First-principles data

nickel cobalt selenide (Ni3Co3Se8) [R-3m] by DFT (r2SCAN) → states at the Fermi level 0.48 per eV per atom
calcium ruthenium antimonide (CaRuSb2) [P4/nmm] by DFT (r2SCAN) → interband ε2 (3 eV) 6.8, interband ε2 (5 eV) 9.0
Sc-Ni-Zn compound ScNi2Zn3 [P6/mmm] by DFT (r2SCAN) → volume 14.1 Å³/atom
CdZnS2 [P3m1] by r²SCAN shifted to the HSE06 gap → refractive index at long wavelengths 2.29, electronic permittivity 5.23, refractive index at 589 nm 2.42, birefringence at long wavelengths 0.046, birefringence at 589 nm 0.049, onset of direct absorption at 1 per μm 2.54 eV
Zr5SnSi2 [I4/mcm] by DFT (r2SCAN) → states at the Fermi level per eV per atom of its element (Zr 4d) 1.09, states at the Fermi level per eV per atom of its element (Sn 5s) 0.013, states at the Fermi level per eV per atom of its element (Sn 5p) 0.14, states at the Fermi level per eV per atom of its element (Si 3p) 0.14
lithium copper fluoride (LiCuF3) [Cc] by hybrid DFT (HSE06) → calculated band gap 4.69 eV
Sc-Rh-In compound ScRh4In3 [I4/mmm] by DFT (r2SCAN) → electrons per atom (filled shells, Sc 3d) 1.7, band centre from the Fermi level (filled shells, Sc 3d) -2.89 eV, electrons per atom (filled shells, Rh 4d) 8.5, band centre from the Fermi level (filled shells, Rh 4d) -2.72 eV, electrons per atom (filled shells, In 5s) 1.0, band centre from the Fermi level (filled shells, In 5s) -6.99 eV
tantalum nitride (TaN) [I41md] by DFT (r2SCAN) → distance to the next valence band 2.06 eV
gold niobium fluoride (AuNbF10) [P-1] by r²SCAN+rVV10 → calculated least direct gap 2.33 eV, calculated band gap with spin-orbit coupling 2.29 eV
Th-Tl compound Th3Tl5 [Cmcm] by DFT (r2SCAN) (remark: metallic, and in good metals electrons carry most of the heat) → bulk over shear modulus 2.57, longitudinal sound speed 3.04 km/s, transverse sound speed 1.54 km/s, mean sound speed 1.73 km/s, Debye temperature 168 K, minimum lattice thermal conductivity 0.37 W/(m K)
Nb3TeI7 [P3m1] by r²SCAN+rVV10 → electrons per atom (filled shells, I 5p) 5.1, band centre from the valence band top (filled shells, I 5p) -2.97 eV
sodium neptunium oxide (Na2NpO4) [Pbam] by r²SCAN+U → mean Bader basin volume (Na) 8.4 Å³, mean Bader basin volume (Np) 14.7 Å³, mean Bader basin volume (O) 16.0 Å³
benitoite-type TlGe3TaO9 by DFT (r2SCAN) → electron density of states mass 2.6 m_e, effective density of conduction states at 300 K 1e+20 per cm³, distance to the next conduction band 0.04 eV, hole mass 4.7 m_e, hole density of states mass 7.2 m_e, effective density of valence states at 300 K 4.9e+20 per cm³
RbCdIn6 [P4/mmm] by DFT (r2SCAN) → wavelength (dip in reflectance) 480 nm, reflectance (dip in reflectance) 62 %
Ca3Zn2Ge4 [C2/m] by DFT (r2SCAN) → absorption of a small sphere in water (400 to 700 nm) 8.8 μm²/μm³, absorption of a small sphere in water (700 to 1350 nm) 3.5 μm²/μm³
lithium ruthenium oxide (Li2RuO3) [C2/m], 99Ru nuclear gamma resonance (NGR) spectrum by DFT (r2SCAN) → isomer shift against Ru metal (Ru) -0.23 mm/s, quadrupole coupling (Ru) -0.81 mm/s, field gradient Vzz (Ru) -10.5 ×10²¹ V/m², field gradient's asymmetry (Ru) 0.63